Calculated properties

InGaSTe (P-3m1), sheet, 1 layer; rVV10; computed VBM–CBM gap: 0.00 eV